DFT results

Calculations on monoclinic cesium hydrogen sulfate (CsHSO4) (P21/m) with r2SCAN yield a valence-band separation E$_{v1}$ − E$_{v2}$ of 0.00 eV.
Calculations on triclinic C$_{20}$H$_{6}$F$_{8}$N$_{6}$O$_{6}$ (P$\bar{1}$) with r²SCAN+rVV10 yield a shear elastic modulus of 6.2 GPa, an elastic modulus of 16.3 GPa, a negative ratio of transverse to axial strain of 0.30, a density of 1.98 g/cc, a bulk modulus of 12.5 GPa and an elastic anisotropy index Aᵁ of 2.4.